Calculated properties

PET-MAD-S 1.6 (machine-learned potential) gives MoW<sub>2</sub>O<sub>9</sub> (space group No. 164) (+1.5% (0001) biaxial strain) an E<sub>strain</sub> of 5.098 meV atom⁻¹ and an average in-plane stress (tensile positive) of 4.057 GPa.
PET-OMAD-S+D3(BJ) (machine-learned potential) predicts that a 2D form of BiSbSe<sub>3</sub> has a lowest zone-centre optic mode frequency (negative when imaginary) of 46.46 1/cm.
DFT (PBE) gives VCoS<sub>4</sub> (space group No. 65) an enthalpy of formation of -0.51 eV atom⁻¹.
SCAN predicts that Ni2Pd (space group P-3m1) has a mean density of states in a window of roughly ±0.2 eV centred on E<sub>F</sub> of 1.106 states/eV per atom, a Fermi velocity averaged over the Fermi surface of 3.235 10⁵ m/s, a spin polarization ratio near the Fermi energy of -72.34 % and a largest atomic spin magnetic moment of 0.857 μB.
DFT (PBEsol) predicts that ordered WTaSi<sub>1.5</sub>Ge<sub>0.5</sub> (space group No. 25) has an enthalpy of formation of -0.18 eV atom⁻¹.
SevenNet-0 (machine-learned potential) predicts that Ru<sub>2</sub>NbTi (space group No. 225) (under 5 GPa) has an average volume per atom of 15.1 Å3/atom.
DFT (PBEsol) gives MnCuCd2 (space group P4/mmm) (+2.4% biaxial strain in the (001) plane, other dimensions held) a theoretical bandgap energy of 0.00 eV.
optB88-vdW predicts that ordered WSe<sub>1.5</sub>Te<sub>0.5</sub> (space group No. 156) (+0.5% (0001) biaxial strain) has an electron effective mass m* of 0.49 mₑ.